Calculations on PbFCl-type NdSeF with r2SCAN+D4 (remark: 4f moments left out) yield a magnetization M of 0.00 μB per atom.
Measurements on LiNbO3 (R3c) find an electronic permittivity of 4.5 (single crystal, at 1060 nm, square of refractive index at 1.06 um). Calculations on ilmenite LiNbO3 with HSE06 yield a high-frequency dielectric constant ε_∞ of 3.90, a min. optical phonon freq. (Γ point) of 170 1/cm and a highest zone-centre vibrational frequency including the LO shift of 842 1/cm.
Calculations on the Nb-Ru-Cd compound Nb2Ru3Cd [P4/mmm, #123] with r2SCAN yield a crystallographic density D_x of 10.32 g/cc, an energy relative to competing phases of -13 meV/atom, an energy of cohesion of 5.73 eV atom⁻¹ and a total density of states (TDOS) at E_F of 0.23 per eV per atom.
Calculations on Co9Ge4B2 [I-42m, #121] with r2SCAN yield an average volume per atom of 10.7 Å3/atom.